DFT results

We ran r2SCAN on VWC₂ (P6₃/mmc) (species: Te) and found that its energy given off on taking up solid Te is 0.20 eV per Te atom and its first-step mass gain due to Te uptake is 98.6 %.